crystal, space group, system, theory, remark, result, experiment
MoSSe, "P-6m2, hexagonal", -2.25% biaxial strain parallel to (0001), LDA, doubtful, harmonic average of the effective mass of holes over crystal directions 0.990 m_0, -
Mo2PtAg, Pmm2, -2.4% uniaxial strain along [010], LDA, -, mean atomic volume 15 Å³/atom, -
HfMg4O8Zr, "C2/m, monoclinic", -, MACE-MPA-0 (machine-learned potential), without LO-TO splitting, highest Γ-point phonon frequency 639 cm-1, -
Cs2Zn3N2Te, P6/mmm, -, AM05, -, formation enthalpy -0.2 eV/atom, -
HfSi4Zr, "P2/c, monoclinic", -, MACE-MPA-0 (machine-learned potential), -, formation enthalpy -0.5 eV/atom, -
CoFLi2O2, "P-3m1, trigonal", -, PBE+U, -, unit-cell parameter a 2.838 angstrom; c 14.12 angstrom, -
ZrTiO4 (zirconium titanate), "I-4m2, tetragonal", +2% biaxial strain parallel to (001), LDA, -, unit-cell parameter a 3.938 angstrom; c 9.815 angstrom; mass per unit volume 4.432 g/cm^3; average nearest-neighbour interatomic distance 1.972 angstrom; shortest Ti–X distance (X in the first shell) 1.935 angstrom; largest Ti–ligand distance in the first coordination shell 1.995 angstrom, "unstrained ZrTiO4 (orthorhombic, Pbcn): density = 5.15 g/cm³ (theoretical density from unit cell)"
AlAs3Ga4P2, "R3m, rhombohedral", "under biaxial strain of -2.25% in the (0001) plane, other dimensions fixed", GGA-PBEsol, -, strain-induced change in total energy 14.40 meV per atom; mean in-plane stress (negative in compression) -4.700 GPa, -